Computed values

compound  system  functional  remark  ¹⁷O quadrupole coupling C_Q (eQV_zz/h) [MHz]  quadrupolar asymmetry
InGaZnO4 (amorphous, quench rate = 3 K/ps)  O atom (bonded to 3 Ga; 2.98 Å from the defect) at interstitial H (charge -1; as H on metal; nearest metals Ga at 1.6 Å, Zn at 2.0 Å, Zn at 2.4 Å, Ga at 3.1 Å and Zn at 3.1 Å)  r²SCAN  such values missed their lab check; a learned potential made the glass; usually not the lowest form at this charge  5.39  0.58